Computed values

hexagonal Zr3NiIrAuAl3 in P-6
functional: DFT (r2SCAN)
mean atoms-in-molecules (AIM) basin volume for Zr: 13.9 Å3
mean atoms-in-molecules (AIM) basin volume for Ni: 25.1 Å3
mean atoms-in-molecules (AIM) basin volume for Ir: 29.2 Å3
mean atoms-in-molecules (AIM) basin volume for Au: 29.0 Å3
mean atoms-in-molecules (AIM) basin volume for Al: 10.2 Å3

cubic AgSeF6 in Fm-3m
functional: DFT (r2SCAN)
mean atoms-in-molecules (AIM) basin volume for Ag: 17.4 Å3
mean atoms-in-molecules (AIM) basin volume for Se: 8.2 Å3
mean atoms-in-molecules (AIM) basin volume for F: 15.7 Å3

Fe2GeSi in P4/mmm
functional: DFT (r2SCAN)
mean atoms-in-molecules (AIM) basin volume for Fe: 10.8 Å3
mean atoms-in-molecules (AIM) basin volume for Ge: 11.9 Å3
mean atoms-in-molecules (AIM) basin volume for Si: 10.2 Å3

triclinic chromium titanium oxide CrTi2O5 in P-1
functional: r²SCAN+U
mean atoms-in-molecules (AIM) basin volume for Cr: 7.7 Å3
mean atoms-in-molecules (AIM) basin volume for Ti: 7.6 Å3
mean atoms-in-molecules (AIM) basin volume for O: 12.3 Å3

orthorhombic intermetallic Sc5Rh6Sn in Cmmm
functional: DFT (r2SCAN)
mean atoms-in-molecules (AIM) basin volume for Sc: 10.0 Å3
mean atoms-in-molecules (AIM) basin volume for Rh: 21.7 Å3
mean atoms-in-molecules (AIM) basin volume for Sn: 17.6 Å3

rhombohedral intermetallic Au2AlSn in R-3m
functional: DFT (r2SCAN)
mean atoms-in-molecules (AIM) basin volume for Au: 25.3 Å3
mean atoms-in-molecules (AIM) basin volume for Al: 6.7 Å3
mean atoms-in-molecules (AIM) basin volume for Sn: 21.1 Å3

orthorhombic gold bismuth antimonide Au4BiSb in Amm2
functional: DFT (r2SCAN)
mean atoms-in-molecules (AIM) basin volume for Au: 23.4 Å3
mean atoms-in-molecules (AIM) basin volume for Bi: 24.0 Å3
mean atoms-in-molecules (AIM) basin volume for Sb: 20.9 Å3

tetragonal Ba2Sr4Sb3F2 in I4/mmm
functional: r²SCAN+rVV10
mean atoms-in-molecules (AIM) basin volume for Ba: 32.4 Å3
mean atoms-in-molecules (AIM) basin volume for Sr: 20.2 Å3
mean atoms-in-molecules (AIM) basin volume for Sb: 57.2 Å3
mean atoms-in-molecules (AIM) basin volume for F: 16.0 Å3

Y2GaSn2 in C2/m
functional: DFT (r2SCAN)
mean atoms-in-molecules (AIM) basin volume for Y: 17.9 Å3
mean atoms-in-molecules (AIM) basin volume for Ga: 23.6 Å3
mean atoms-in-molecules (AIM) basin volume for Sn: 34.1 Å3

6R-PbI2 in R-3m
functional: r²SCAN+rVV10
mean atoms-in-molecules (AIM) basin volume for Pb: 26.7 Å3
mean atoms-in-molecules (AIM) basin volume for I: 49.9 Å3

monoclinic calcium tungsten fluoride CaWF5 in P2_1/c
functional: r²SCAN+U
mean atoms-in-molecules (AIM) basin volume for Ca: 11.9 Å3
mean atoms-in-molecules (AIM) basin volume for W: 14.9 Å3
mean atoms-in-molecules (AIM) basin volume for F: 16.1 Å3

hexagonal intermetallic LaMgCu2 in P6_3/mmc
functional: DFT (r2SCAN)
mean atoms-in-molecules (AIM) basin volume for La: 25.0 Å3
mean atoms-in-molecules (AIM) basin volume for Mg: 8.4 Å3
mean atoms-in-molecules (AIM) basin volume for Cu: 25.0 Å3

monoclinic barium rhodium ruthenium oxide Ba2RhRuO6 in C2/m
functional: DFT (r2SCAN)
mean atoms-in-molecules (AIM) basin volume for Ba: 21.9 Å3
mean atoms-in-molecules (AIM) basin volume for Rh: 11.2 Å3
mean atoms-in-molecules (AIM) basin volume for Ru: 9.9 Å3
mean atoms-in-molecules (AIM) basin volume for O: 12.1 Å3

tetragonal intermetallic VFe2Co in P4/mmm
functional: DFT (r2SCAN)
mean atoms-in-molecules (AIM) basin volume for V: 10.3 Å3
mean atoms-in-molecules (AIM) basin volume for Fe: 12.5 Å3
mean atoms-in-molecules (AIM) basin volume for Co: 12.6 Å3

rhombohedral calcium copper vanadium oxide CaCu3V4O12 in R-3
functional: r²SCAN+U
mean atoms-in-molecules (AIM) basin volume for Ca: 10.6 Å3
mean atoms-in-molecules (AIM) basin volume for Cu: 9.4 Å3
mean atoms-in-molecules (AIM) basin volume for V: 6.7 Å3
mean atoms-in-molecules (AIM) basin volume for O: 10.7 Å3

tetragonal intermetallic Ba3Ca12Mg in P4/mmm
functional: DFT (r2SCAN)
mean atoms-in-molecules (AIM) basin volume for Ba: 43.0 Å3
mean atoms-in-molecules (AIM) basin volume for Ca: 42.8 Å3
mean atoms-in-molecules (AIM) basin volume for Mg: 81.9 Å3